First-principles data

When a complex of a native Si interstitial and Sb at a substitutional site in c-Si (charge 0, spin 1/2, about Cs symmetry, nucleus: Si with 4 Si at 2.33 to 2.36 Å, 5.25 Å from the atom with the most spin, mean of 2 alike) is calculated with DD-PBE0 on HSE06 geometries (remark: the isotropic part lacks core polarization), the ²⁹Si isotropic hf coupling (Axx + Ayy + Azz)/3 is -20.3 MHz and the ²⁹Si anisotropic HFCC A_aniso (A∥ = A_iso + 2A_aniso) is -1.44 MHz. When a complex of a C vacancy and an O atom occupying a C lattice site in 3C-SiC in F-43m, cubic (3C polytype, charge +1, spin 1/2, about Cs symmetry, nucleus: Si with 3 C at 1.87 to 1.91 Å and 1 Si at 2.63 Å, with the most spin, mean of 2 alike) is calculated with HSE06 hybrid DFT (remark: the isotropic part lacks core polarization), the ²⁹Si isotropic hf coupling (Axx + Ayy + Azz)/3 is -218 MHz and the ²⁹Si anisotropic HFCC A_aniso (A∥ = A_iso + 2A_aniso) is -29.7 MHz.